Computed values

PBE predicts that 2H-tungsten(IV) telluride has a computed direct gap Eg,dir of 0.994 eV.

HSE06@PBE predicts that monoclinic SnSi11 [No. 5] has a computed Eg of 1.04 eV.